DFT results

According to PET-MAD-S 1.6 (machine-learned potential), As substituting for Sb in Hf5Ga2Sb (Fmmm) (1 in 4) has a substitutional energy of -0.5 eV. At the r²SCAN level, TaTiNb5Pd (Immm) shows a cell volume per atom of 17 Å³/atom. According to r²SCAN+rVV10, CaLaGaSi (Amm2) has a N(E) within ~0.4 eV of EF of 0.453 states/eV per atom. According to PET-OMat-S (machine-learned potential), Sn2Pd4ScMg(11-20) surface (R-3m) (6.8 Å film) has a surface energy per unit area of 0.9 J/m2. At the r²SCAN level, substitutional Ge on the Sn site in SnPtRuSc (I-4m2) (1 in 8) shows a substitutional energy of 0.3 eV. According to vdW-DF2, CrBr2(001) surface (P4_2/mnm) (3.7 Å film) has an ionization energy of 5.6 eV. At the r²SCAN level, NiPt2Ti3Ge3 (Imm2) shows a mh* (harmonic average over directions) of 0.753 m_0. At the rMS-RPBEl level, a 2D slab of HfSn2SiO6 (R3) (2 layers) (remark: doubtful) shows a CBM depth below vacuum of 2.1 eV.